Calculated properties

PtAu4Cu3 (space group Pmmm) by HSE → volume 15.3 Å^3/atom
Y3CoZn2Al3 (space group P-62m) by SevenNet-l3i5 (machine-learned potential) → shear modulus (VRH average) 28.78 GPa, Young's modulus (Voigt–Reuss–Hill average) 76.50 GPa, elastic stiffness c11 102.9 GPa, elastic stiffness c12 51.83 GPa, elastic stiffness c13 64.28 GPa, elastic stiffness c33 105.6 GPa
SrLaO4 (space group C2/m), C2/m order with 54% unlike pairs by N12 → average DOS within approximately ±0.4 eV of the Fermi level 0.981 states/eV per atom
VMoB2 (space group Pm) by r²SCAN → volume 9.7 Å^3/atom
Mo2Al3 (space group I4/mmm), at 6 GPa by PBEsol+DMFT → calculated Eg 0.00 eV
YCrGa5 (space group P4/mmm), spins ferromagnetic by GGA-PBEsol → average DOS within approximately ±0.4 eV of the Fermi level 0.427 states/eV per atom, spin polarization near the Fermi level -10.71 %, maximum local spin moment 2.250 μ_B
ordered Zr0.25Ti0.75Se3 (space group Cm), -1% uniaxial strain along [100] by GFN1-xTB (tight binding) → average DOS within approximately ±0.4 eV of the Fermi level 0.637 states/eV per atom
Pt3CuAl2 (space group P3m1), on the lattice of Ni3CuAl2 by mBEEF → average DOS within approximately ±0.2 eV of the Fermi level 0.427 states/eV per atom
NbIrSi (space group F-43m), on the lattice of NbIrGe by PET-OMat-S (machine-learned potential) → polycrystalline longitudinal sound velocity 5.649 km/s, polycrystalline transverse sound velocity 3.003 km/s, Debye temperature from elastic wave velocities 379.1 K
ordered LiBr0.5I0.5 (space group P4/mmm) by HSE (remark: doubtful) → directionally averaged hole effective mass (harmonic mean) 0.638 m₀
GeBiSbSe4, 2D sheet by HSE → calculated Eg (direct) 0.738 eV
Ca2CdO3 (space group P-3m1) by HSE → calculated Eg 3.87 eV
hexagonal SrNiO3 (space group P6_3/mmc), +2.4% biaxial strain in the (11-20) plane, other dimensions held by HSE → calculated Eg 3.08 eV
rhombohedral S (space group R-3) by PBEsol+D3 → electron band mass 1.29 m₀
Yb4Sb2O (space group I4/mmm) by HSEsol (remark: 4f levels left out) → calculated Eg (direct) 1.298 eV
Ga3B3As4P2 (space group P3m1) by PET-MAD-S 1.6 (machine-learned potential) → volume 17.2 Å^3/atom
Zr2PtPdGa2 (space group P-6m2) by HSEsol → calculated Eg 0.00 eV
MgAlInS2Te2 (space group C2) by r²SCAN → volume 29.2 Å^3/atom
PtPd3Fe4 (space group I4/mmm), no spin by LDA (remark: doubtful: it includes the strain energy of another functional's geometry) → relative energy vs. the run started from ferromagnetic order 401.6 meV per Fe atom
Hf3S (space group P6_322) by SevenNet-0 (machine-learned potential) (remark: doubtful: it relaxed to a cell whose proportions differ from the given one's by over 8%) → volume 20.6 Å^3/atom
NbCo2Sn (space group Fm-3m) by SCAN → calculated Eg 0.00 eV
Ge4SOTe2 (space group Fmm2) by PET-MAD-S 1.6 (machine-learned potential) → lowest Γ-point phonon frequency excluding acoustic modes (imaginary reported as negative) 38.93 1/cm
ordered In0.8Ga0.2P0.2Sb0.8 (space group R3m) by LDA → average DOS within approximately ±0.2 eV of the Fermi level 0.092 states/eV per atom
ZrVS3Se (space group Pm), +1.5% uniaxial strain along [010] by MS-B86bl → average DOS within approximately ±0.2 eV of the Fermi level 0.296 states/eV per atom, spin polarization near the Fermi level 77.70 %, maximum local spin moment 1.299 μ_B
ordered In0.2Ga0.8P0.4As0.6 (space group Imm2) by SG4 → electron band mass 0.04 m₀
SnGe3C6 (space group R3m) by vdW-DF3-opt2 → calculated Eg 0.00 eV
AgCd2GaTe4 (space group I-42m) by r²SCAN (remark: doubtful: it includes the strain energy of another functional's geometry) → ΔHf -0.45 eV atom⁻¹
Co2PdAl4 (space group Imm2) by r²SCAN+rVV10 → average DOS within approximately ±0.2 eV of the Fermi level 0.480 states/eV per atom
AgInTeS (space group I2_12_12_1), +2% uniaxial strain along [100], other dimensions held by PET-MAD-S 1.6+D3(BJ) (machine-learned potential) → ΔE vs. the undeformed cell 1.737 meV per atom, uniaxial stress (tension positive) 0.980 GPa
Na2MgGeS4 (space group I-42m) by PET-MAD-S 1.6 (machine-learned potential) → ΔHf -1.16 eV atom⁻¹
ScPtCuGa (space group F-43m) by r²SCAN → ΔHf -0.75 eV atom⁻¹
Sc2FeZn4Ge2 (space group I4/mmm) by GGA-PBEsol → bulk elastic modulus 96 GPa